Computed values

aqueous Si–N hydrolysis of the SiF3-N(SiH3)2 cluster model of SiN_x with water as the attacking species, associative path, 1 extra explicit water, pure water by ωB97M-V/C-PCM//B3LYP-D4 (remark: this method missed its lab check; ωB97M-V's Si-N barriers are far below those from measured etch rates) => Gibbs free energy barrier at 25 °C (largest rise from the reactants or any preceding minimum) 73.1 kJ mol⁻¹, log₁₀(k_TST/s⁻¹) per bond (pure H₂O, 25 °C) 0.0
the aqueous cleavage of the Si-O bond of Si(OSiH3)2(OH)-OSiH3 (a cluster model of SiO2) by H3PO4 with H3O⁺, 3 further explicit waters, etchant at 1 mol/L, its parts already together, an alternative to the lowest path found, associative path by ωB97M-V/SMD//B3LYP-D4 (remark: this method missed its lab check) => Gibbs free energy barrier at 25 °C (largest rise from the reactants or any preceding minimum) 79.6 kJ mol⁻¹